Zn2Cu3Mg (10-10) (space group P6_3/mmc, No. 194), 10.8 Å film by r²SCAN+D4 -> E_vac − E_F 4.3 eV
ScAsS (100) (space group P4/nmm, No. 129), 5.5 Å film by SCAN+rVV10 -> E_vac − E_F 5.0 eV
CuPt3Sc3Ge2 (10-10) (space group P-62m, No. 189), 22.7 Å film by vdW-DF2 -> E_vac − E_F 4.2 eV
NiCoGe (10-10) (space group P-62m, No. 189), 22.8 Å film by HSE06 hybrid DFT (remark: doubtful) -> E_vac − E_F 4.5 eV
ZnCaBa, (100) slab, about 14 Å thick (on the ordered crystal's own axes) by HSE06 hybrid DFT -> E_vac − E_F 2.7 eV
AlZn2Y3Mg3, (10-10) slab, about 13 Å thick (on the ordered crystal's own axes) by optB88-vdW (remark: doubtful: the cells may differ in a second way, such as a distortion that only some of them made, so their differences needn't come from the stated change) -> E_vac − E_F 3.3 eV
Pt2SSe3, Sb substituting for Se (site 5 of 6) in a sheet, 5.56% Sb by DFT (PBEsol) (remark: doubtful) -> E_vac − E_F 5.7 eV
MnAl (space group Pm-3m), (110) surface, 10.3 Å film by HSE12s -> E_vac − E_F 4.2 eV
Pd4Pt3Hf (100) (space group Immm, No. 71), 9.8 Å film by BEEF-vdW -> E_vac − E_F 5.1 eV
NiPt2 (001) (space group I4/mmm, No. 139), 5.5 Å film by HSEsol (remark: doubtful: the cells may be in different spin or electronic states, so their differences needn't come from the stated change) -> E_vac − E_F 5.7 eV
NbRhAu (space group I4mm), (110) surface, 7.1 Å film by DFT-LDA -> E_vac − E_F 5.1 eV
VMo (space group Fd-3m), (110) surface, 17.2 Å film by DFT (PBEsol) -> E_vac − E_F 4.7 eV